Simulation summary

According to HSE06 with independent particles, at long wavelengths, 3C-SiC (wavelength: 589) has a HSE06 independent-particle refractive index in the long-wavelength limit of 2.44 and a static birefringence Δn (HSE06, IPA) of 0.000. In experiments on it, the refractive index is 2.7 (3C, at 500 nm). In experiments on SiC (moissanite, P63mc), the size of the birefringence is 0.043 (synthetic).
According to HSE06 with independent particles, at long wavelengths, Cd$_{2}$SnSe$_{4}$ (space group I$\bar{4}$, tetragonal) (wavelength: 589) has a HSE06 independent-particle refractive index in the long-wavelength limit of 2.56 and a static birefringence Δn (HSE06, IPA) of 0.022.
According to HSE06 with independent particles, at long wavelengths, WMo$_{2}$O$_{6}$ (space group P4$_{2}$/mnm, tetragonal) (wavelength: 589) has a HSE06 independent-particle refractive index in the long-wavelength limit of 2.68 and a static birefringence Δn (HSE06, IPA) of 0.060.